{"formula": "Pb2GeS4", "sg": "#15", "xc": "r²SCAN+rVV10", "magnetic moment [μ_B/atom]": 0.00}
{"formula": "β-Ag2Te", "sg": "P21/c", "xc": "r²SCAN+rVV10", "magnetic moment [μ_B/atom]": 0.00}
{"formula": "BaPtSe6", "sg": "#148", "xc": "DFT-PBE", "magnetic moment [μ_B/atom]": 0.00}
{"formula": "NaAsP2Se3S3", "sg": "#146", "xc": "DFT (r2SCAN)", "magnetic moment [μ_B/atom]": 0.00}
{"formula": "GeC", "sg": "#166", "xc": "DFT (r2SCAN)", "magnetic moment [μ_B/atom]": 0.00}
{"formula": "BaTe6", "sg": "#123", "xc": "r²SCAN+rVV10", "magnetic moment [μ_B/atom]": 0.00}
{"formula": "Ca3Pd4In4", "sg": "I-43m", "xc": "DFT (r2SCAN)", "magnetic moment [μ_B/atom]": 0.00}
{"formula": "CsV3O6(SeO3)2", "sg": "P63", "xc": "DFT (r2SCAN)", "magnetic moment [μ_B/atom]": 0.00}